{"formula": "zinc oxide", "case": "F replacing O next to Ag replacing Zn (F(O)–Ag(Zn)), spin-1/2 center with charge +1, near-Cs symmetry", "xc": "PBEsol on HSE06 geometries", "sum of Ag atomic spin populations [electrons]": 0.33, "sum of F atomic spin populations [electrons]": 0.00, "sum of O atomic spin populations [electrons]": 0.59, "sum of Zn atomic spin populations [electrons]": 0.08}
{"formula": "4H-SiC", "sg": "P63mc", "case": "interstitial Ag, 4H polytype, charge 0, spin 1/2, about Cs symmetry", "xc": "r2SCAN on HSE06 geometries", "remark": "this charge is never the stable one", "sum of Ag atomic spin populations [electrons]": 0.01, "sum of C atomic spin populations [electrons]": 0.40, "sum of Si atomic spin populations [electrons]": 0.58}
{"formula": "beta-silicon nitride", "case": "Ag replacing Si (Ag(Si)), spin-1/2 center with charge -2, near-Cs symmetry", "xc": "HSE", "sum of Ag atomic spin populations [electrons]": 0.42, "sum of N atomic spin populations [electrons]": 0.55, "sum of Si atomic spin populations [electrons]": 0.03}
{"formula": "gallium nitride", "case": "Ag replacing Ga (Ag(Ga)), q = -1, S = 1/2, approximately C_3v symmetry", "xc": "HSE", "sum of Ag atomic spin populations [electrons]": 0.32, "sum of Ga atomic spin populations [electrons]": 0.00, "sum of N atomic spin populations [electrons]": 0.68}